Simulation summary

r²SCAN gives ThNa₂Sb₂ (space group P3̄m1, No. 164) a lowest Γ-point phonon frequency excluding acoustic modes (imaginary reported as negative) of 91.04 cm-1, an orientationally averaged electronic relative permittivity ε_r,∞ of 10.25 and a n_avg (long-wavelength limit, mean over directions) of 3.201.
TASK predicts that In₂Al₃As₄Bi (space group R3m, No. 160) has a calculated band gap of 0.70 eV.
PBEsol gives InGa5P3As3 (space group P3m1) a ΔE_f of -0.29 eV atom⁻¹.
HSE06 predicts that Pb3HgSTe3 (space group Amm2) has an atomic volume of 33.2 Å³/atom.
PBEsol predicts that AlReSi (space group I4mm, No. 107) has an atomic volume of 13.5 Å³/atom.
r²SCAN gives Ga₃SrSi (space group I4mm, No. 107) (keeping the SrAl₃Si lattice) (remark: doubtful) an average DOS within approximately ±0.2 eV of the Fermi level of 0.257 states/eV per atom.
HSE06@PBE gives ordered AlAs₀.₂₅P₀.₇₅ (space group P3m1, No. 156) a calculated band gap of 2.37 eV.
PET-OMAD-S (machine-learned potential) gives MoNb₂ (space group I4/mmm, No. 139) an atomic volume of 16.7 Å³/atom.
r²SCAN50 gives WZrK₂O₆ (space group Fm3̄m, No. 225) a calculated minimum direct band gap of 6.522 eV.
HISS+SOC predicts that ordered Cs₀.₇₅Rb₁.₂₅Se (space group Pm, No. 6) (keeping the Cs₃Rb₅Te₄ lattice) has a calculated minimum direct band gap of 2.485 eV.
PBEsol predicts that L12-ordered CuPt₃ has a highest Gamma-point phonon wavenumber of the calculated cell of 228.6 cm-1.
DD-r²SCANH predicts that TlHF₂ (space group R3̄m, No. 166) (+1% strain along the [0001] axis, no transverse cell relaxation) has a calculated band gap of 6.93 eV.
PBEsol gives Lu₃O₄Br (space group P4/mmm, No. 123) (remark: doubtful: the cell is unstable against strain in DFT) a single-crystal elastic constant C11 of 194.8 GPa, a single-crystal elastic constant C12 of 74.86 GPa, a single-crystal elastic constant C13 of 19.22 GPa, a single-crystal elastic constant C33 of 92.72 GPa and a single-crystal elastic constant C44 of -11.85 GPa.
rVV10 predicts that NiCo₂FeN (space group P4/mmm, No. 123) has an atomic volume of 10.7 Å³/atom.
PBEsol gives Hg₂SiGePAs₃ (space group P1, No. 1) an atomic volume of 23.7 Å³/atom.
r²SCAN predicts that CSi₅ (space group Imm2, No. 44) has a density ρ of 2.586 g cm⁻³, a mean NN distance of 2.063 Å, a lattice parameter a of 3.555 Å, a b-axis lattice constant of 10.81 Å, a cell parameter along the c axis of 5.092 Å and an average C-site bond length (4 nearest neighbors) of 1.976 Å.